The (11-20) surface of Au5CuSn6 in P-31m, #162 (slab thickness = 7.4 Å) was studied in HSE06, where its work function equals 4.28 eV. Within PET-OMAD-S (machine-learned potential), the (10-10) surface of La3Ir2PtSn3 in P-62m, #189 (slab thickness = 13.0 Å) is found to have a γ_surf of 1.03 J/m2. YBiSe in P4/nmm, #129 was studied in PBEsol, where its compression modulus equals 69 GPa. A neutral Cu antisite on the Ca site (Cu_Ca) in Ca2Cu2PAs in P-6m2, #187 (supercell size: 24 atoms, reference: pure elements) was studied in PET-MAD-S 1.6 (machine-learned potential), where its E_form equals 3.83 eV. A neutral Si vacancy (V_Si) (next to 2 Ni, 2 Pt and 6 Ti) in Ti3Pt2NiSi3 in Imm2, #44 (supercell size: 36 atoms, reference: pure elements) was studied in r2SCAN+rVV10, where its E_form equals 4.76 eV. Rh substituting for Hf in HfS3 in P21/m (1 in 8) was studied in DD-r2SCANH, where its theoretical largest gap near EF equals 1.265 eV, its total spin magnetic moment of the cell equals 1 μ_B and its maximum spin magnetic moment on a single atom equals 0.133 μ_B. In the lab, undoped HfS3 (ZrSe3 type, P21/m) shows an optical gap of 1.95 eV (diffuse reflectance spectroscopy). Within r2SCAN+D3(BJ)-ATM+SOC, a neutral As antisite on the P site (As_P) in InAlPAs in P-4m2, #115 (supercell of 32 atoms) is found to have a theoretical largest gap near EF of 1.631 eV and a theoretical HOMO-LUMO gap of 1.631 eV. A neutral Fe vacancy (Vac_Fe) in V2Fe3Ge in P6_3/mmc, #194 (supercell of 36 atoms) was studied in BEEF-vdW (remark: doubtful), where its density of states within about 0.4 eV of the Fermi energy equals 1.115 states/eV per atom, its degree of spin polarisation around EF equals 10.90 %, its total spin magnetic moment of the cell equals 26.45 μ_B and its maximum spin magnetic moment on a single atom equals 1.999 μ_B. Within HSE06, the (100) surface of Pt3Ni in I4/mmm, #139 (slab thickness = 7.7 Å) (remark: doubtful: the cells may be in different spin or electronic states, so their differences needn't come from the stated change) is found to have a net spin moment of 0.52 Bohr magnetons per atom. Within HSE12s, the (110) surface of Ba4SrZn5 in P4/mmm (11.2 Å film) (remark: doubtful: it includes the strain energy of another functional's geometry) is found to have a γ_surf of 0.43 J/m2. A sheet of Li2OsCl6 in R-3, #148 (1L) was studied in HSE06, where its net spin moment equals 0.22 Bohr magnetons per atom. Within HSE06, the (001) surface of BaSO4 in Pnma, #62 (slab thickness = 3.6 Å) is found to have a theoretical direct gap Eg,dir of 5.905 eV.